Computed values

Formula  Space group  System  Theory  Remark  Result
Ge1 Ru2 Y5  I4/mcm, No. 140  -  DFT-PBEsol  -  density 6.44 g cm⁻³; DOS at EF 0.95 per eV per atom
NbBeB  I41md  -  PBEsol, at 300 K with vibrations  -  vibrationally corrected PBEsol equilibrium volume at 300 K 10.00 Å3/atom
corundum-type Rh2O3  -  temperature: 300  Boltzmann equation in PET-MAD, on a structure that the potential relaxed and DFT didn't  -  fractional contribution of the wave-like channel to κph at T = 300 K from the BTE using a machine-learning potential (MLP) 0.0 %; proportion of heat-carrying phonon scattering due to 4-phonon interactions at 300 K (Peierls-Boltzmann equation, machine-learning force field) 2 %; phonon mean free path at 50% cumulative lattice thermal conductivity at 300 K (BTE, machine-learning potential) 173.8 nm
Hg1 P1 S1 Se2  P-1, No. 2  -  DFT-r2SCAN  -  CBM effective mass 0.38 mₑ
Cl1 O1 Sc1  Pmmn, No. 59  -  vdW-DF3-opt2  -  magnetic moment 0.00 μB/atom
C3 Ca3 O1  P4/mmm, No. 123  -  DFT-r2SCAN  -  volume 14.6 Å3/atom
C1 O4 Ti8  P-4m2, No. 115  -  r2SCAN+rVV10, from the Fermi surface  -  average plasma frequency 2.24 eV
Al2 Zn1  Pnma, No. 62  compare: mixture  PBE against the same mixture  -  ΔE_PBE vs. competing-phase mixture 30 meV per atom
Ca2 O6 Sb1 Sc1  Fm-3m, No. 225  -  r2SCAN+rVV10  without LO-TO splitting  highest phonon wavenumber at q = 0 (without LO–TO splitting) 882 cm^-1
Ge1 Hg3  R-3m, No. 166  -  DFT-PBE  -  volume 33.6 Å3/atom
Ca1 I2 Li2 Te1  I4/mmm, No. 139  start: r²SCAN  GW (G0W0@r2SCAN)  -  calculated band gap Eg 4.26 eV
RaNi2As2  I4/mmm  -  DFT-r2SCAN  -  formation energy from the elements -0.68 eV/atom